Computed values

gaseous PbF, name: lead monofluoride
functional: ωB97M-V//ωB97X-D3(BJ)
Pb(6p) character of the hole left by vertical ionisation: 92 %
F(2p) character of the hole left by vertical ionisation: 4 %
proportion of the orbital vacated on vertical ionisation lying outside the occupied shells of the free atoms: 4 %
hole-orbital RMS radius (vertical ionisation): 1.9 Å